Simulation summary

HfTa2Ge6 [C222], -3% biaxial strain in the (100) plane, other dimensions held by optB88-vdW → average DOS within approximately ±0.2 eV of the Fermi level 0.244 states/eV per atom